Calculated properties

When TiSi (210)/BeS (110) is calculated with r2SCAN+rVV10, the minimum interfacial distance is 2.36 Å and the dipole potential step across the interface is -0.265 eV. When Bi3Se4 (0001)/PbF2 (111) is calculated with r2SCAN+rVV10, the minimum interfacial distance is 3.37 Å and the dipole potential step across the interface is 0.0219 eV. When Cs (100)/ThRh3 (100) is calculated with r2SCAN+rVV10, the work of separation is 1.49 J/m^2, the minimum interfacial distance is 3.22 Å and the contact potential difference Φ(Cs) − Φ(ThRh3) is -2.86 eV. When Fd-3m NdMg2(111) on P63mc AlN(0001)A is calculated with r2SCAN+rVV10 with HSE06 band edges (remark: this method failed a lab check: a barrier's change between two metals on one substrate; 4f levels left out), the electron Schottky barrier is 3.07 eV and the hole Schottky barrier is 2.58 eV. We ran DFT (r2SCAN) on Ti2ReN [R-3m] (remark: the crystal is unstable) and found that its −ΔE for reaction with Mg(s) is 0.10 eV per Mg atom. When CdCl2 (0001)/trigonal Pr2O3 (0001) is calculated with r2SCAN+rVV10, the work of separation is 0.389 J/m^2, the minimum interfacial distance is 3.23 Å and the dipole potential step across the interface is -0.295 eV. We ran r2SCAN+rVV10 on P63/mmc BN(0001) on P-4m2 HgCdTe2(001) [zincblende (100)] and found that its work of separation is 0.274 J/m^2, its minimum interfacial distance is 3.48 Å and its dipole potential step across the interface is -0.252 eV. When Fm-3m SrF2(110) on C2/m Ga2O3(100) is calculated with r2SCAN+rVV10, the work of separation is 0.727 J/m^2, the minimum interfacial distance is 1.95 Å and the dipole potential step across the interface is -1.56 eV. We ran r2SCAN+rVV10 on LiF (100)/Si (100), coincidence cell 3 and found that its minimum interfacial distance is 1.73 Å and its dipole potential step across the interface is -1.71 eV. When HfZr3Si8 [Pmm2] is calculated with DFT (r2SCAN), the ΔEf is -0.6 eV atom⁻¹. We ran r2SCAN+rVV10 on R-3 La4Ti3O12(10-14) on Fd-3m C(100) and found that its minimum interfacial distance is 1.25 Å. We ran r2SCAN+rVV10 with HSE06 band edges on an Au (110)/GaAs (110) stack (remark: this method failed a lab check: a barrier's change between two metals on one substrate) and found that its electron Schottky barrier is 0.798 eV and its hole Schottky barrier is 0.508 eV. Experimentally, Au on GaAs has a Schottky barrier for electrons of 0.89 eV (1e+16 carriers per cm³, n-type, polycrystalline film, as deposited at room temperature, I-V temperature dependence) and a Schottky barrier for holes of 0.42 eV (single crystal, (110) face, 300 K, p-type, atomically clean surface, photoresponse).